DFT results

Nb substituting for Se in beta-InSe in P63/mmc (1 in 16) was studied in r²SCAN+rVV10, where its net spin moment of the cell equals 1 μB and its largest spin moment on one atom equals 0.805 μB. The neutral niobium vacancy (V_Nb) (site 2 of 7) in As2 Nb7 P6 Ta1 in #8 (32-atom simulation cell, with respect to the elemental phases) was studied in r²SCAN+SOC (remark: doubtful: it includes the strain energy of another functional's geometry), where its formation energy equals 4.45 eV. Within DFT-HSE06, Au2 Ho1 Si2 in #139 is found to have a density of states within about 0.2 eV of the Fermi level of 0.195 states/eV per atom, a spin polarisation near the Fermi level of 2.07 % and a largest spin moment on one atom of 4.032 μB. Within r²SCAN+rVV10, the (001) surface plane of CoTeO3 (cobalt(II) tellurite) in #62 (film 5.3 angstroms in thickness) (remark: not the ground state) is found to have a magnetic moment of 0.60 μB/atom. Within HSE06+D3(BJ), Se substituting for S in HfSnS2Te2 in P-3m1 (1 in 8) is found to have a density of states within about 0.4 eV of the Fermi level of 0.136 states/eV per atom. Ruthenium at the rhodium position (Ru_Rh) in Rh1 V2 W1 in #123 (on 1 of 8 sublattice sites) was studied in DFT-HSE06, where its density of states within about 0.4 eV of the Fermi level equals 0.771 states/eV per atom. The (010) surface of NiSbO2 in C2221 (8.4 Å film) was studied in PET-OMat-S (machine-learned potential), where its surface energy equals 1.21 J/m2. Within DFT-r2SCAN, vanadium at the tin position in Ba1 La2 O6 Sn1 in #14 (on 1 of 4 sublattice sites) is found to have a substitution energy of -2.01 eV.